Simulation summary

HSE predicts that LiAlSiS$_{4}$ (P$\bar{4}$2c, tetragonal) has a calculated energy band gap of 4.1 eV.
HSEsol predicts that AuSi2P3 (Cmc21) has a calculated energy band gap of 1.4 eV.
HSE predicts that V$_{4}$P$_{7}$ (P$\bar{4}$m2, tetragonal) has a calculated energy band gap of 0.0 eV.
HSE gives ZnSi$_{2}$PN$_{5}$ (Cmc2$_{1}$, orthorhombic) a calculated energy band gap of 4.1 eV.
Measurements on BaTiO3 (tetragonal, P4mm) find a band gap of 3.3 eV. HSE gives rhombohedral BaTiO3 (R3m) a calculated energy band gap of 4.0 eV.
r²SCAN+rVV10 gives BiInS$_{2}$ (P6$_{3}$/mmc, hexagonal) a calculated energy band gap of 0.0 eV.
HSE predicts that Cu4CdZnO8 (I-4) has a calculated energy band gap of 1.8 eV.
HSE predicts that Ge$_{3}$Te$_{5}$S (Cc, monoclinic) has a calculated energy band gap of 1.4 eV.
HSE predicts that Ca4ZnAl2Si3Te2 (R3m) has a calculated energy band gap of 0.0 eV.
GGA-PBEsol gives KCa$_{3}$N$_{12}$ (P6/mmm, hexagonal) a calculated energy band gap of 0.0 eV.
TASK predicts that YSb$_{3}$Se$_{6}$ (Pmn2$_{1}$, orthorhombic) has a calculated energy band gap of 1.4 eV.
HSE gives Sn$_{2}$Se$_{3}$ (Pnma, orthorhombic) a calculated energy band gap of 0.7 eV.